Calculated properties

Li3CaFeN3 (space group R-3)
functional: HSE06
calculated energy band gap: 0.0 eV

Rb3KAu2Bi2 (space group Pm)
functional: r2SCAN+rVV10
energy separation ΔE to the next valence band: 0.39 eV